First-principles data

Compound; System; Functional; Remark; Result
CH₃NH₂* → CH₃* + NH₂* on Ru(101̄1); -; rev-vdW-DF2; this method missed its lab check; "activation barrier from the adsorbed reactant 1.63 eV; energy of the transition state relative to the gas-phase reactant 0.21 eV"
the reaction CH3C(CH)N* → CH3C(C)N* + H* on Al/Ni-terminated NiAl(110); -; rev-vdW-DF2; this method missed its lab check; activation barrier from the adsorbed reactant 1.00 eV
CH₃CH₂CH₃* → CH₃CH₂CH₂* + H* on the Si-terminated CoSi₂(111) surface; -; r2SCAN+rVV10//rev-vdW-DF2; the same calculation in rev-vdW-DF2 missed its lab check; "activation barrier from the adsorbed reactant 1.13 eV; energy of the transition state relative to the gas-phase reactant 0.83 eV"
the reaction NbI3* → NbI2* + I* on Si-terminated NbSi2(10-12); -; r2SCAN+rVV10//rev-vdW-DF2; "the same calculation in rev-vdW-DF2 missed its lab check; the surface itself rearranges"; activation barrier from the adsorbed reactant 0.41 eV
bond scission of adsorbed SiF₃ that gives SiF₂* and F* on molybdenum (111); -; optB88-vdW//rev-vdW-DF2; the same calculation in rev-vdW-DF2 missed its lab check; activation barrier from the adsorbed reactant 0.52 eV
SiClN(CH₃)₂* dissociation to SiN(CH₃)₂* + Cl* on the CoSi(100) surface exposing both Co and Si; -; rev-vdW-DF2; "this method missed its lab check; the saddle has no imaginary mode on a rigid slab; an earlier saddle may be higher"; activation barrier from the adsorbed reactant 0.43 eV
surface reaction CH₃CHO* → CH₃CO* + H* on the Si-terminated IrSi(011) surface (axes b < a < c); -; r2SCAN+rVV10//rev-vdW-DF2; the same calculation in rev-vdW-DF2 missed its lab check; "activation barrier from the adsorbed reactant 0.59 eV; energy of the transition state relative to the gas-phase reactant -1.39 eV"
the reaction Co(CH3C(O)CHC(CH2)O)* → Co* + CH3C(O)CHC(CH2)O* on Al/Co-terminated CoAl(110); -; r2SCAN+rVV10//rev-vdW-DF2; "the same calculation in rev-vdW-DF2 missed its lab check; the energy of spin polarization is rev-vdW-DF2's; the saddle has no imaginary mode on a rigid slab; the program warned about an electronic state; may be too high, as its change with spin is borrowed; the slab's lower magnetic state isn't used"; activation barrier from the adsorbed reactant 0.52 eV
reaction Rh(EtCp)(CO)2* → Rh(cyclo[C(CHCH3)CHCHCHCH])(CO)2* + H* on Rh(111); -; r2SCAN+rVV10//rev-vdW-DF2; "the same calculation in rev-vdW-DF2 missed its lab check; it probably has a faster way to split; the slab's lower magnetic state isn't used"; "activation barrier from the adsorbed reactant 0.50 eV; energy of the transition state relative to the gas-phase reactant -3.39 eV"
reaction IrCp(CO)2* → Ir(CO)2* + (Cp)* on Al/Ir-terminated IrAl(110); -; optB88-vdW//rev-vdW-DF2; "the same calculation in rev-vdW-DF2 missed its lab check; DFT didn't follow the whole path"; "activation barrier from the adsorbed reactant 0.45 eV; energy of the transition state relative to the gas-phase reactant -2.31 eV"
PCH₃* → CH₃* + P* on the Al-terminated θ-CuAl₂(001) surface; -; optB88-vdW//rev-vdW-DF2; the same calculation in rev-vdW-DF2 missed its lab check; activation barrier from the adsorbed reactant 1.15 eV
AlH(CH₃)Cl* → Al(CH₃)Cl* + H* on the Al-terminated Al₃Ta(110) surface; -; RPBE//rev-vdW-DF2; the top lies below the separated reactants or products; "activation barrier from the adsorbed reactant 0.45 eV; energy of the transition state relative to the gas-phase reactant -0.88 eV"
the reaction CH4* → CH3* + H* on Cu(111); -; r2SCAN+rVV10//rev-vdW-DF2; the same calculation in rev-vdW-DF2 missed its lab check; "activation barrier from the adsorbed reactant 1.46 eV; energy of the transition state relative to the gas-phase reactant 1.30 eV"
the reaction AlH(CH3)Cl* → AlH(CH3)* + Cl* on Al-terminated Al3Ti(110); -; optB88-vdW//rev-vdW-DF2; "the same calculation in rev-vdW-DF2 missed its lab check; the top lies below the separated reactants or products"; "activation barrier from the adsorbed reactant 0.22 eV; energy of the transition state relative to the gas-phase reactant -1.53 eV"
the reaction SiF2CH3* → SiFCH3* + F* on Si-terminated MnP-type RhSi(011) (axes b < a < c); -; optB88-vdW//rev-vdW-DF2; "the same calculation in rev-vdW-DF2 missed its lab check; the saddle has no imaginary mode on a rigid slab"; activation barrier from the adsorbed reactant 0.03 eV
Ir(CH₂CHCH₂)(CO)₂* → Ir(CH₂CHCH₂)(CO)* + CO* on Ir(211); -; r2SCAN+rVV10//rev-vdW-DF2; the same calculation in rev-vdW-DF2 missed its lab check; activation barrier from the adsorbed reactant 0.05 eV
CH₂CH(a) → CH₂(a) + CH(a) at the Si-terminated WSi₂(112) surface, tetragonal polymorph; -; rev-vdW-DF2; "this method missed its lab check; the surface itself rearranges"; activation barrier from the adsorbed reactant 0.81 eV
reaction Ru(chd)(CO)* → Ru(CO)* + chd* on Al-terminated RuAl(100); chd: 1,3-cyclohexadiene; rev-vdW-DF2; "this method missed its lab check; only an estimate, as no saddle converged"; activation barrier from the adsorbed reactant 1.82 eV
Mo(NH)(CO)* → Mo(NH)* + CO* on the Mo/N-terminated β-Mo₂N(001) surface; -; optB88-vdW//rev-vdW-DF2; "the same calculation in rev-vdW-DF2 missed its lab check; an earlier saddle may be higher"; activation barrier from the adsorbed reactant 0.63 eV
MoCl₅* → MoCl₄* + Cl* on the Si-terminated Mo₃Si(110) surface; -; optB88-vdW//rev-vdW-DF2; "the same calculation in rev-vdW-DF2 missed its lab check; the saddle has no imaginary mode on a rigid slab; it probably has a faster way to split"; "activation barrier from the adsorbed reactant 0.14 eV; energy of the transition state relative to the gas-phase reactant -3.50 eV"
CH₂OH(a) → CH₂(a) + OH(a) at the Si-terminated MoSi₂(112) surface, tetragonal polymorph; -; rev-vdW-DF2; this method missed its lab check; activation barrier from the adsorbed reactant 0.88 eV
reaction H2* → 2 H* on Sc/Si-terminated ScSi(010) (axes c < a < b); -; RPBE//rev-vdW-DF2; the program warned about an electronic state; "activation barrier from the adsorbed reactant 0.64 eV; energy of the transition state relative to the gas-phase reactant 0.59 eV"
bond scission of adsorbed CH₃OH that gives CH₃O* and H* on tungsten (110); -; RPBE//rev-vdW-DF2; -; "activation barrier from the adsorbed reactant 0.47 eV; energy of the transition state relative to the gas-phase reactant 0.14 eV"
SiBrI₂_ads → SiBrI_ads + I_ads on silicon-terminated TiSi₂(111) with the C54 structure; -; optB88-vdW//rev-vdW-DF2; the same calculation in rev-vdW-DF2 missed its lab check; activation barrier from the adsorbed reactant 0.08 eV
CH₄* dissociation to CH₃* + H* on the RhAl(110) surface exposing both Al and Rh; -; rev-vdW-DF2; this method missed its lab check; "activation barrier from the adsorbed reactant 0.80 eV; energy of the transition state relative to the gas-phase reactant 0.68 eV"
reaction Ti(CH3NCH2)(N(CH3)2)* → Ti(N(CH3)2)* + CH3NCH2* on Al-terminated γ-TiAl(110); -; RPBE//rev-vdW-DF2; may include the slab's own magnetism; activation barrier from the adsorbed reactant 1.77 eV
breakdown of Ti(NH₂)(HF)F₃ already adsorbed on N/Ti-terminated TiN(100) into Ti(NH₂)F₃* and HF*; -; rev-vdW-DF2; "this method missed its lab check; freeing the products takes more than this barrier; a reactant or product has no intact minimum"; activation barrier from the adsorbed reactant 0.17 eV
reaction NiCp2* → Ni(Cp)* + (Cp)* on Ni-terminated δ-Ni2Si(100) (axes b < a < c) precovered with 6.4 CH3 per nm²; 1.57 nm² surface supercell; RPBE//rev-vdW-DF2; "a lower path may have been missed; DFT didn't follow the whole path; the reactant is unbound in this method, so this means little"; activation barrier from the adsorbed reactant 1.96 eV
reaction Co(iPr-amd)* → Co(CH3CH(CH2)NC(CH3)NCH(CH3)CH3)* + H* on Co(0001); iPr-amd: N,N'-diisopropylacetamidinate; optB88-vdW//rev-vdW-DF2; the same calculation in rev-vdW-DF2 missed its lab check; activation barrier from the adsorbed reactant 0.99 eV
breakdown of CH₃NH₂ already adsorbed on Hf/N-terminated HfN(100) into CH₃* and NH₂*; -; r2SCAN+rVV10//rev-vdW-DF2; "the same calculation in rev-vdW-DF2 missed its lab check; the program warned about an electronic state"; "activation barrier from the adsorbed reactant 1.39 eV; energy of the transition state relative to the gas-phase reactant 0.04 eV"